Computed values

HSE06-D3(BJ) on r²SCAN+rVV10 geometries predicts that a bilayer of α-In2Se3-type In2S3 (fourfold side up) on α-In2Se3-type In2S3 (fourfold side down) in AbBcA AcBbA stacking (under 4 GPa of vertical compressive stress, atomic planes lettered upward, capitals mark anions) (remark: not checked against measurements; a layer's own planes slip at some shifts, so it may keep its form only by symmetry; sensitive to the layer spacing, which this method didn't relax) has an energy (enthalpy) relative to AbBcA BaCcB stacking of 384.27 meV per unit cell.